DFT results

* C on Si's site near the interface of nitrided SiO2 on the polar faces of 4H-SiC, 5.8 Å into the 4H-SiC from interface 1, the Si face, (0001), of 4H-SiC against nitrided SiO2, at a site bonded to 4 C: TASK (remark: one site in one model; one charge is only metastable; the same calculation in HSE06 missed its lab check) thermodynamic charge-state transition energy (+2/+1) measured from the valence band top of 4H-SiC -0.56 eV, thermodynamic charge-state transition energy (+1/0) measured from the valence band top of 4H-SiC -0.31 eV, thermodynamic charge-state transition energy (0/-1) measured from the valence band top of 4H-SiC 3.12 eV, thermodynamic charge-state transition energy (0/-2) measured from the valence band top of 4H-SiC 3.07 eV, thermodynamic charge-state transition energy (-1/-2) measured from the valence band top of 4H-SiC 3.02 eV